First-principles data

r2SCAN-D4//ωB97X-D3(BJ) gives the gas-phase dissociative ionization e⁻ + Hf(NMe2)3(OH) → Hf(NMe2)2(OH)⁺ + NMe2 + 2 e⁻ (remark: not checked against measurements) a thermochemical threshold energy at 0 K of 9.42 eV. HSE06-D3(BJ)//r2SCAN+rVV10 gives the etch step (*Si)2(*SiH)Si(NH2) + HF(g) + H2O(g) → (*Si)2(*SiH)SiF + H2O(g) + NH3(g) (HF replacing NH2, with H2O as the proton's relay) on Si(100)-(2×1) surface with one NH2 and one H per dimer (all NH2 on the same side of the dimer row) (computational cell spanning 1.18 nm² in the surface plane) (remark: not checked against measurements) a co-adsorption energy of both molecules before reaction (negative if bound) of -1.33 eV, a reaction energy (from the separated reactants to the separated products) of -0.74 eV, a reaction energy (from the separated reactants to the adsorbed products, before desorption) of -1.46 eV and a desorption energy of both gaseous products of 0.72 eV. PW6B95-D3(BJ)//ωB97X-D3(BJ) predicts that the product complex of the gas-phase reaction WF6 + Si(OH)(NH2)3 → W(OSi(NH2)3)F5 + HF (singlet; second reactant: a molecular model of a silanol on nitride; surface modeled: silicon nitride) (remark: not checked against measurements) has an enthalpy at 298 K relative to the separated reactants of -73.2 kJ/mol. LAK on r2SCAN geometries gives an O atom (bonded to 3 In and 1 Zn; 3.82 Å from the defect) at an O vacancy (charge +2; the missing O was bonded to 2 In and 2 Zn; nearest metals Zn at 1.8 Å, Zn at 2.1 Å, In at 2.3 Å, In at 2.7 Å and Ga at 3.3 Å) in amorphous mixed oxide of indium, gallium and zinc in the atomic proportions 2:1:1 (remark: such values missed their lab check; a learned potential made the glass; includes a lasting rearrangement of the glass) a quadrupole coupling C_Q of ¹⁷O of 3.46 MHz. r2SCAN predicts that F_O–H_i in corundum (aluminum(III) oxide) (most favourable atomic arrangement for each defect charge) (remark: not checked against measurements) has a relaxation volume (charge 0) of 5.5 Å³, a slope of the formation energy with tensile biaxial strain in the (001) plane (charge 0) of -176 meV/%, a slope of the formation energy with tensile strain under uniaxial stress along [100] (charge 0, minimum over orientations) of -106 meV/% and a slope of the formation energy with tensile strain under uniaxial stress along [100] (charge 0, maximum over orientations) of -22 meV/%. PBEsol predicts that Hf0.5Zr0.5O2 (polar orthorhombic Pca2₁) doped with Sc on 6.25% of the cation sublattice and charge-balanced by vacancies on 1.56% of O sites ((001) epitaxial film, -2% biaxial strain, alloy modeled by one Hf15Zr15Sc2O63 SQS) (remark: not checked against measurements) has a lattice constant a of 5.128 Å, a lattice constant b of 4.933 Å and a lattice constant c of 5.136 Å. CCSD(T)//ωB97X-D3(BJ) predicts that gaseous GeClI (name: chloroiodogermylene) has a vertical ionization energy of 9.54 eV. r2SCAN+rVV10 gives tetrakis(dimethylamido)hafnium adsorbed on a full inhibitor layer of butylphosphonic acid (bound by BuPO3H2 + OH* → PC4H10O3* + H2O; 5.6 per nm²), less one molecule per cell, on Cu2O(100) with 5.6 bridging OH/nm² (model of native copper oxide) (cell footprint 1.43 nm²) (remark: the reference layer relaxed to a lower form) a shortest distance from the molecule's H to an inhibitor's H of 2.10 Å, a height of the precursor's Hf above the undisturbed layer's top heavy atom of 2.3 Å and a net Bader charge of the adsorbed molecule of 0.02 e. PBEsol ΔSCF on r2SCAN+rVV10 geometries gives a C atom (bonded to 3 H and Al, and to Hf of the surface) of intact adsorbed AlMe3 on amorphous HfO2 with 6.7 OH per nm² (coverage 0.84 per nm²) (remark: not checked against measurements; one small patch, and a learned potential made the glass; a bond of the surface opens) a core-level C 1s binding-energy shift (relative to C bonded to 3 H and Al in gaseous AlMe3) of -1.14 eV. r2SCAN+rVV10 predicts that the reaction H* + H* → H2(g) (recombinative desorption) at the two atoms of one dimer (Si-H and Si-H) on H-covered Si0.25Ge0.75(001)-2×1 (2.51 nm² cell) (remark: one random arrangement of the alloy) has a H-H distance at the transition state (a bond that the reaction forms) of 0.96 Å, a Si-H distance at the transition state (a bond that the reaction breaks, shorter of two) of 1.69 Å, a Si-H distance at the transition state (a bond that the reaction breaks, longer of two) of 2.10 Å and a lower bound on the transition state's imaginary frequency of 817 cm-1. TASK on r2SCAN geometries gives Si-substituted GaAs (F-43m, 1.56% Si occupancy on the Ga site, 3.4×10²⁰ cm⁻³) (non-SOC calculation, ordered array of neutral impurities, host at its undoped r2SCAN lattice constants) (remark: not checked against measurements) a number of free electrons per dopant of 1. B3LYP-D4/C-PCM with no outer waters gives [Sn(NO3)(OH)3(H2O)2]⁰(aq) (octahedral, singlet, ligand bound by 1 O; ligand, in any protonation state: nitrate) a highest harmonic wavenumber of 3801 cm-1. r2SCAN gives a stack of monoclinic ZrO2(001) on amorphous SiO2 (interface 2) (remark: one small model of the interface; the same calculation in HSE06 missed its lab check) a valence band offset (VBM of monoclinic ZrO2 less that of amorphous SiO2) of 0.47 eV and a conduction band offset (CBM of amorphous SiO2 less that of monoclinic ZrO2) of 1.74 eV. B2GP-PLYP-D3(BJ)//ωB97X-D3(BJ) predicts that gaseous InMe3(OMe2) (name: (dimethyl ether)trimethylindium) (remark: not checked against measurements) has a vertical ionization energy of 8.42 eV and an adiabatic ionization energy of 7.33 eV. HSE06-D3//r2SCAN+rVV10 gives Hf(NMe2)4 adsorbed on hydroxylated anatase TiO2(001), with 4.7 terminal OH per nm² (coverage 0.78 × 10¹⁴ cm⁻², molecular state) (remark: not checked against measurements; the real surface's reconstruction is left out; at best metastable, as a reacted form is lower in r2SCAN+rVV10) an adsorption energy (negative if bound) of -1.93 eV. scalar-relativistic CCSD(T) predicts that an isolated pair of neutral As and Rb atoms (lowest electronic state found, relative to the separate atoms) (remark: not checked against measurements) has an interaction energy (1.5 Å apart) of 22.16 eV, an interaction energy (1.6 Å apart) of 15.17 eV, an interaction energy (1.8 Å apart) of 7.255 eV, an interaction energy (2 Å apart) of 3.553 eV, an interaction energy (2.2 Å apart) of 1.766 eV and an interaction energy (2.4 Å apart) of 0.601 eV. r2SCAN gives N_i in ZrAl (Cmcm) (remark: not checked against measurements) a formation energy relative to that of N's most stable site (extreme Zr-rich limit, where a native defect costs no energy) of 0.00 eV, a formation energy relative to that of N's most stable site (extreme Al-rich limit, where a native defect costs no energy) of 0.00 eV and a formation energy relative to that of N's most stable site (chemical potentials midway between their two extremes) of 0.00 eV. HSE06 predicts that P_Si–O_i in 4H-carborundum (4H host, h site of the Si sublattice, 0 charge state, spin-1/2, near-Cs symmetry) (remark: this charge is never the stable one) has a net spin on all the C atoms of 0.34 electrons, a net spin on all the O atoms of 0.02 electrons, a net spin on all the P atoms of 0.30 electrons and a net spin on all the Si atoms of 0.34 electrons. rev-vdW-DF2 gives the transition state for diffusion of S into the Si-terminated tetragonal MoSi2(112) surface (S at 1.2 at./nm², between its strongest binding sites 0 to 2.15 Å and 2.15 to 4.3 Å under the surface) (remark: the saddle leads to a state with a displaced host atom) a largest displacement of a host atom of 1.28 Å and a strain energy of the host lattice of 5.90 eV. HSE06 on r2SCAN geometries gives an O atom (neighbours Ga at 1.82 Å (which has 4 O), In at 2.14 Å (4 O), In at 2.19 Å (6 O); 2.94 Å from the defect) at an O vacancy holding two H (charge 0; as two H on metals; the missing O was bonded to 2 In and 2 Zn; nearest metals In at 2.0 Å, Zn at 2.2 Å, In at 2.3 Å, Zn at 2.5 Å and Zn at 3.5 Å) in InGaZnO4 (amorphous, low density, 5.53 g/cm³) (remark: such values missed their lab check; a learned potential made the glass) a quadrupole coupling C_Q of ¹⁷O of 5.96 MHz and a field-gradient asymmetry η of 0.41. harmonic transition-state theory on optB88-vdW//rev-vdW-DF2 gives the reaction CH3OH* → CH3O* + H* on Si-terminated CoSi2(111) (remark: the same calculation in rev-vdW-DF2 missed its lab check on barriers) a log10 of the forward rate constant in s⁻¹ (200 °C) of 10.6, a log10 of the forward rate constant in s⁻¹ (300 °C) of 10.9, a log10 of the forward rate constant in s⁻¹ (400 °C) of 11.1, a log10 of the backward rate constant in s⁻¹ (300 °C, per site at unit coverages) of 3.9 and a log10 of the reaction probability per collision from the gas (300 °C) of -0.8. scalar-relativistic CCSD(T) predicts that an isolated system of one neutral magnesium atom and one neutral rhodium atom (lowest state found, referenced to the free atoms) (remark: not checked against measurements) has an interaction energy (0.2 Å apart) of 9906.4 eV, an interaction energy (0.25 Å apart) of 6076.4 eV, an interaction energy (0.3 Å apart) of 3972.6 eV, an interaction energy (0.35 Å apart) of 2749.6 eV, an interaction energy (0.4 Å apart) of 1979.3 eV and an interaction energy (0.45 Å apart) of 1431.7 eV. optB88-vdW//r2SCAN+rVV10 predicts that the reaction [C2H3O2]* + Ru(tmm)(CO)3 → [C2H3O2]Ru(tmm)(CO)2* + CO (Ru(tmm)(CO)3 = tricarbonyl(trimethylenemethane)ruthenium) at a full inhibitor layer of acetic acid (bound by AcOH → C2H3O2* + H*; 3.2 per nm²), less one molecule per cell, on bare TiSi2(001) in the C54 phase (cell footprint 1.57 nm²) (remark: not checked against measurements; an unconfirmed saddle; the slab has a lower form) has a transition-state energy (relative to the separated reactants) of 0.33 eV. CCSD(T)//ωB97X-D3(BJ) predicts that the gas-phase reaction of RuCl2(CO)2 with NH3 giving the oxidative-addition product RuH(NH2)Cl2(CO)2 (remark: the same calculation in ωB97M-V missed its lab check on activation energies; its basis overbinds saddles with such heavy atoms, so the barrier is probably too low) has an activation enthalpy at 298 K (from separated reactants, singlet path) of 60.3 kJ/mol. RPBE on r2SCAN geometries predicts that an extra W atom in amorphous Zr41Si11N48 (relaxed from the largest voids, mean over sites) (remark: not checked against measurements; a learned potential made the glass) has a solution energy (against bulk W) of 1.67 eV. B3LYP-D4/C-PCM predicts that the first intermediate in the aqueous cleavage of the Ge-Ge bond of GeH2F-GeH3 (a cluster model of germanium) by OH⁻ (3 further explicit waters, etchant at 1 mol/L, associative path; at this point: adduct) has a Ge-Ge distance (bond to the leaving group) of 2.432 Å, a Ge-O distance (new bond) of 1.954 Å and an angle between the new bond and the bond to the leaving group of 98 degrees. ωB97M-V//ωB97X-D3(BJ) predicts that the gas-phase dissociative ionization e⁻ + GeF4(SMe2) → GeF4 + Me2S⁺ + 2 e⁻ (remark: not checked against measurements) has a thermochemical threshold energy at 0 K of 9.04 eV. HSE06 gives C_N in aluminium nitride (charge +1, spin 1, about C1 symmetry, nucleus: Al with 3 N at 1.85 Å and 1 C at 2.15 Å, 2.15 Å from the atom with the most spin) a quadrupole coupling eQVzz/h of ²⁷Al of 18.4 MHz, a field-gradient asymmetry η of 0.02, a net spin on the atom (in its Voronoi cell) of 0.073 electrons, a net s spin on the atom (in its PAW sphere) of -0.002 electrons, a net p spin on the atom (in its PAW sphere) of 0.027 electrons and a net d spin on the atom (in its PAW sphere) of 0.018 electrons. r2SCAN+rVV10 predicts that SrTiO3 (perovskite, 8 f.u. cell, 3 Zr in place of Ti) (space group P1, single quasi-random configuration, relaxed stress-free cell, referred to pseudocubic axes a ≤ b ≤ c) (remark: not checked against measurements; omits the quantum motion that keeps real SrTiO3 non-polar; includes local shifts around the defects) has a mean polar displacement of Ti along a of 0.079 Å, a mean polar displacement of Ti along b of 0.079 Å and a mean polar displacement of Ti along c of 0.047 Å. harmonic transition-state theory on optB88-vdW//rev-vdW-DF2 predicts that the reaction CCHCHCCHC(C)O* → CCHCHCCHCO* + C* on Rh(211) (remark: the same calculation in rev-vdW-DF2 missed its lab check on barriers) has a log10 of the forward rate constant in s⁻¹ (200 °C) of 6.3, a log10 of the forward rate constant in s⁻¹ (300 °C) of 7.6, a log10 of the forward rate constant in s⁻¹ (400 °C) of 8.5 and a log10 of the backward rate constant in s⁻¹ (300 °C, per site at unit coverages) of 0.5. r2SCAN gives the intrinsic stacking fault on (111) in Ag (Fm-3m) (under 2% compressive biaxial strain in the plane) (remark: not checked against measurements) a fault energy of 14.3 mJ/m². CCSD(T)//ωB97X-D3(BJ) gives gas-phase SiH2⁺ production via e⁻ + SiH2(NH2) → SiH2⁺ + NH2 + 2e⁻ (remark: not checked against measurements) a thermochemical threshold energy at 0 K of 12.51 eV.